First-principles data

When a surface O atom (bonded to H and Si, and to In of the adsorbate; donating an H bond to O; 0.3 Å below the adsorbate-free surface's top heavy atom) beside intact adsorbed InCl3 on amorphous SiO2 with 4.1 OH groups/nm² (at a coverage of 0.69/nm²) is calculated with HSE06 ΔSCF on r2SCAN+rVV10 geometries (remark: its lab check passed, but had no case like this; one small patch, and a learned potential made the glass; the surface is metastable, as it has a lower form), the O 1s XPS peak position on a binding-energy scale zeroed at the adsorbate-free surface's vacuum level and calibrated with one measured line is 539.06 eV and the binding energy offset of the oxygen 1s photoemission peak from the substrate's own peak is 0.89 eV.